With r2SCAN+rVV10, we obtain for Ca2S in R-3m an average atomic basin volume of calcium from Bader analysis of 20.2 Å3 and an average atomic basin volume of sulfur from Bader analysis of 33.1 Å3. Calculations on tetragonal Sr2Mg3Zn4Al in P-4m2, #115 with r2SCAN yield a real permittivity ε′ at 633 nm of -10 and an imaginary dielectric function ε2(633 nm) of 12. With r2SCAN, we obtain for Sr6Sn2O in P21/c a formation energy from the elements of -1.12 eV/atom. With r2SCAN, we obtain for LaMg2Cu2 in C2/m a CIE L* of 83, an a* (CIELAB colour) of -2, a CIE b* of 7 and a C*ab of 7. Calculations on Rh3IrPt12 in P4/mmm with r2SCAN yield a formation energy from the elements of 0.01 eV/atom. Calculations on rhombohedral Bi6GeTe10 in R-3m, #166 with r2SCAN+rVV10 yield an average atomic basin volume of bismuth from Bader analysis of 27.2 Å3, an average atomic basin volume of germanium from Bader analysis of 20.6 Å3 and an average atomic basin volume of tellurium from Bader analysis of 39.3 Å3. Calculations on BaNi2Al2 in P4/nmm with r2SCAN yield an imaginary part of the dielectric constant due to interband transitions at 3 eV of 9.0 and an imaginary part of the dielectric constant due to interband transitions at 5 eV of 4.3. With r2SCAN+rVV10, we obtain for KBr7 in Cmcm a shortest Br–Br distance of 2.30 angstrom and a minimum potassium–bromine bond distance d_min of 3.24 angstrom. Calculations on cubic Ba8In3 in Pm-3m, #221 with r2SCAN yield an unsigned quadrupole coupling constant (QCC) of In of 65.6 MHz and a highest zero-field quadrupole resonance frequency of the In nuclei of 10.9 MHz. Calculations on Ti3GaC in Cmcm with r2SCAN yield a reflectivity at 450 nm of 45 %, a reflectivity at 550 nm of 48 %, a reflectivity at 633 nm of 49 % and a reflectivity at 650 nm of 49 %. With HSE06, we obtain for triclinic C16H16O4S in P-1, #2 a computed band gap of 2.85 eV. With r2SCAN, we obtain for tetragonal Y2IrSn in P4/mmm, #123 a CIE L* of 76, an a* (CIELAB colour) of 5, a CIE b* of 0.00 and a C*ab of 5. Calculations on orthorhombic Ca2Au3Zn in Pmm2, #25 with r2SCAN yield a formation energy from the elements of -0.71 eV/atom. Calculations on monoclinic CaPtGaSn in C2/m, #12 with r2SCAN yield a CIE L* of 76, an a* (CIELAB colour) of 0.00, a CIE b* of -1 and a C*ab of 1. Calculations on tetragonal Sc3AuO in I4/mcm, #140 with r2SCAN yield an average partial charge on scandium by Bader partitioning of 1.53 e, an average partial charge on gold by Bader partitioning of -3.03 e and an average partial charge on oxygen by Bader partitioning of -1.56 e. Calculations on hexagonal La2RuAl in P63cm, #185 with r2SCAN yield an unscreened free-electron (Drude) plasma energy of 1.84 eV, a lowest unscreened intraband plasma energy over electric-field directions of 1.74 eV, a lowest bulk plasmon energy of 12.80 eV, a fraction of incident sunlight absorbed by an opaque specimen of 44 %, a luminous transmittance of a 10 nm thick film of 20 % and a hyperbolic bandwidth of 0.00 eV.